First-principles data

RPBE on r2SCAN geometries predicts that vacancy-assisted Ge migration in trigonal Ni<sub>2</sub>Al<sub>3</sub> [P-3m1] (substituting for Al, as a complex with a vacant Al site) (remark: the same calculation in r2SCAN missed its lab check; an upper bound) has an activation energy of diffusion at a fixed vacancy concentration of 0.62 eV. PBEsol on r2SCAN geometries predicts that Sn migration by the vacancy mechanism in RhAl [Pm-3m] (on Al's site, paired with a vacancy of Al) (remark: the same calculation in r2SCAN missed its lab check) has an activation energy of diffusion at a fixed vacancy concentration of 1.84 eV.